the reactant complex of the gas-phase protolysis MoCl3F + HF → MoCl2F2 + HCl, triplet / ωB97X-D3(BJ) / r_H–Cl (bond formed during the reaction): 2.44 Å / hydrogen-chlorine bond order from Mayer analysis for the bond that the reaction forms: 0.04
pre-reactive complex for the protonolysis reaction WO2Cl2 + CH3SH → WO2(CH3S)Cl + HCl in the gas phase, in the singlet electronic state / ωB97X-D3(BJ) / r_H–Cl (bond formed during the reaction): 3.11 Å / hydrogen-chlorine bond order from Mayer analysis for the bond that the reaction forms: 0.00
pre-reactive complex for the protonolysis reaction Sc(NH2)Cl2 + NH3 → Sc(NH2)2Cl + HCl in the gas phase, in the singlet electronic state / ωB97X-D3(BJ) / r_H–Cl (bond formed during the reaction): 3.18 Å / hydrogen-chlorine bond order from Mayer analysis for the bond that the reaction forms: 0.00
transition state for conversion of NbCl5 and CH3CH2OH into Nb(CH3CH2O)Cl4 and HCl by homogeneous vapor-phase protonolysis, on the S = 0 spin surface / ωB97X-D3(BJ) / length of the forming H–Cl bond: 1.44 Å / Mayer bond order of the developing hydrogen–chlorine bond: 0.65
pre-reactive complex for the protonolysis reaction ReCl5 + N2H4 → Re(NH2NH)Cl4 + HCl in the gas phase, in the S = 1 spin state / ωB97X-V / r_H–Cl (bond formed during the reaction): 2.58 Å / hydrogen-chlorine bond order from Mayer analysis for the bond that the reaction forms: 0.00
reactant complex (RC) for VCl4 + (CH3)3CNH2 → V((CH3)3CNH)Cl3 + HCl (protolysis, gas phase), S = 1/2 / ωB97X-D3(BJ) / r_H–Cl (bond formed during the reaction): 2.62 Å / hydrogen-chlorine bond order from Mayer analysis for the bond that the reaction forms: 0.02
the transition state of the gas-phase protolysis HfCl4 + CH3SH → Hf(CH3S)Cl3 + HCl, singlet path / ωB97X-D3(BJ) / length of the forming H–Cl bond: 1.41 Å / Mayer bond order of the developing hydrogen–chlorine bond: 0.66
pre-reactive complex for the protonolysis reaction Al(CH3O)2Cl + CH3OH → Al(CH3O)3 + HCl in the gas phase, in the singlet electronic state / ωB97X-D3(BJ) / r_H–Cl (bond formed during the reaction): 3.51 Å / hydrogen-chlorine bond order from Mayer analysis for the bond that the reaction forms: 0.00
the transition state of the gas-phase protolysis Ti(OH)2Cl2 + H2O → Ti(OH)3Cl + HCl, singlet path / ωB97X-D3(BJ) / length of the forming H–Cl bond: 1.52 Å / Mayer bond order of the developing hydrogen–chlorine bond: 0.55
pre-reactive complex for the protonolysis reaction WO(OH)2Cl2 + H2O → WO(OH)3Cl + HCl in the gas phase, in the singlet electronic state / ωB97X-D3(BJ) / r_H–Cl (bond formed during the reaction): 2.76 Å / hydrogen-chlorine bond order from Mayer analysis for the bond that the reaction forms: 0.00
transition state of the gas-phase protolysis TiCpCl3 + HI → TiCpCl2I + HCl, on the S = 0 spin surface / ωB97X-D3(BJ) / length of the forming H–Cl bond: 1.68 Å / Mayer bond order of the developing hydrogen–chlorine bond: 0.31
pre-reactive complex for the protonolysis reaction RhCl(CO)2 + CH3CH2OH → Rh(CH3CH2O)(CO)2 + HCl in the gas phase, in the singlet electronic state / ωB97X-D3(BJ) / r_H–Cl (bond formed during the reaction): 2.32 Å / hydrogen-chlorine bond order from Mayer analysis for the bond that the reaction forms: 0.09